{"compound": "silicon (Si)", "space_group": "Fd-3m", "system": "Mo_i at the 90° Shockley partial, Burgers vector 1/6⟨112⟩, line along ⟨110⟩, glide plane (111), core structure: glide set, with the single-period reconstruction, one defect per 15.4 Å of line", "method": "r2SCAN", "shortest interatomic distance from Mo in the bulk crystal (charge state 0) [angstrom]": 2.44, "Löwdin partial charge of Mo in the bulk for the 0 charge state [e]": 0.10, "V_rel in bulk (charge state 0) [Å3]": 3.0}
{"compound": "silver (Ag)", "space_group": "Fm-3m", "system": "Ag-site Mo impurity at the edge dislocation (b = 1/2⟨110⟩), Burgers vector 1/2⟨110⟩, line along ⟨112⟩, glide plane (111), one defect per 9.9 Å of line", "method": "PBEsol", "dNN(Mo) in the bulk [angstrom]": 2.84, "net charge on the molybdenum atom from Löwdin population analysis, in the bulk [e]": -0.28, "Hirshfeld magnetic moment of Mo in the bulk [μB]": 1.04}
{"compound": "interstitial Mo atom in sp²-bonded a-BN", "system": "charge +1, mean over cells' lowest sites", "method": "r2SCAN", "remark": "this method missed its lab check; the glass is a bond-switching model", "NN distance around Mo [angstrom]": 2.09}
{"compound": "amorphous ZrO2 with one added Mo atom", "system": "charge +4, mean over cells' lowest sites", "method": "r2SCAN", "remark": "this method missed its lab check; a learned potential made the glass", "NN distance around Mo [angstrom]": 1.94}